Crystal; Space group; System; Functional; Remark; Result
orthorhombic MnFe3Co2; Cmmm; -; DFT-PBEsol; -; "longitudinal wave speed c_L in a polycrystal 6.550 km s⁻¹; speed of sound (shear waves, polycrystal) 3.552 km s⁻¹; Θ_D (elastic) 530.9 K"
rhombohedral CsMgH3; R-3m; O_H defect (site 1 of 2), x_O = 3.7%; PBEsol+SOC; doubtful: the moment doesn't fit the electron count, so bands are partly filled on this k-mesh; "total spin moment per cell 0.861 μ_B; largest atomic spin magnetic moment 0.189 μ_B; largest orbital moment magnitude on any atom 0.003 μ_B"